Computed values

compound  space group  system  theory  electron work function [eV]
Mg15Si  P-6m2  (10-11) surface, ending in 4 Mg over Mg3Si  DFT (r2SCAN)  3.8
pyrochlore Lu2V2O7  Fd-3m  (331) surface, ending in LuVO4 (out of Lu3VO4) over 2 O  DFT (r2SCAN)  3.7
ordered Mg$_{0.2}$Hg$_{0.8}$Se  #119  (103) face, top layer Hg, then Se, Hg, Se, Hg, Se and Hg  r²SCAN+rVV10  4.3
DyScSb  #129  (100) face, top layer DyScSb, then DyScSb  r²SCAN+rVV10  3.5
YSi$_3$  #139  (110) face, top layer Si, then Si and Y  DFT (r2SCAN)  4.8
ZnVSF$_5$  #2  (100) face, top layer half a layer of F, then S  DFT (r2SCAN)  5.1
TaNb$_4$C$_4$  #87  (101) face, top layer Nb, then C and Nb  DFT (r2SCAN)  3.3
Magnéli phase V$_8$O$_{15}$  -  (001) face, top layer O, then V$_2$O, O and O  DFT (r2SCAN)  4.4
Nb$_3$S$_5$  #1  (10-1) face, top layer 5 S, then 5 Nb, 5 S and Nb  DFT (r2SCAN)  6.1
B2 ErAu  -  (111) face, top layer half a layer of Au, then Er  DFT (r2SCAN)  3.1
PuPt$_2$In$_7$  #139  (001) face, top layer 2 In, then Pt  DFT (r2SCAN)  3.7
Zr$_6$MnTe$_2$  #189  (11-20) face, top layer Zr, then 2 Zr  DFT (r2SCAN)  3.2
CoNb$_3$S$_6$  #182  (0001) face, top layer 3 S, then 3 Nb  DFT (r2SCAN)  6.2
ZrTa2C  Cmmm  (110) surface, ending in half a plane of Zr over Ta  DFT (r2SCAN)  3.6
Mg$_4$Pt$_3$Au  #123  (100) face, top layer 2 Pt (out of Pt$_3$Au), then 3 Mg (out of 4 Mg) and Pt$_3$Au  DFT (r2SCAN)  4.3
La3AlC  Pm-3m  (100) surface, ending in La2C over LaAl  DFT (r2SCAN)  2.8
Li(O$_2$)$_4$  #166  (02-21) face, top layer 4 O, then 4 O  DFT (r2SCAN)  5.2
Sc3MgO  Pm-3m  (111) surface, ending in half a plane of O over Sc3Mg  DFT (r2SCAN)  4.1
ordered Ba$_{0.0625}$Sr$_{0.9375}$  #123  (001) face, top layer 2 Sr, then 2 Sr, 2 Sr, 2 Sr, 2 Sr, 2 Sr and BaSr  DFT (r2SCAN)  2.6
Mg$_2$PtZn$_3$  #166  (10-11) face, top layer half a layer of Zn, then Mg  DFT (r2SCAN)  3.6
Ca$_2$Zn$_3$Ga$_4$Ge  #115  (100) face, top layer CaZnGa$_2$Ge, then CaZn$_2$Ga$_2$  DFT (r2SCAN)  3.9
FeNiAl$_2$  #123  (001) face, top layer half a layer of Al, then FeNi  DFT (r2SCAN)  4.1
tetragonal DyPd2Si2(001) surface  No. 139  terminated by a half layer of Si over Dy  DFT (r2SCAN)  4.3
MnNi$_4$Ga$_3$  #166  (10-11) face, top layer half a layer of Ga, then Ni, Ga, Ni and Ga  DFT (r2SCAN)  4.6